First-principles data

ScLiCs2Cl6 [R-3m]; DFT-PBEsol; length of lattice vector a 7.207 Å; unit-cell edge length c 35.56 Å; mass per unit volume 3.303 g cm⁻³; mean nearest-neighbour (NN) spacing 2.704 Å; minimum distance from Sc to its nearest neighbors 2.468 Å; longest Sc bond length in the first coordination shell 2.474 Å; vs measured: a = 7.3, c = 36.01 Å (12L, powder X-ray diffraction)
SnPbZn2 [Pm]; DFT-PBE; ΔE_f 0.1 eV/atom
Ga4Sb3Bi [P-4m2]; SevenNet-l3i5 (machine-learned potential) (remark: without LO-TO splitting); ω_max(Γ) 175 cm-1
ZnHfTa2O8 [P2]; MACE-MPA-0 (machine-learned potential); bulk modulus 160 GPa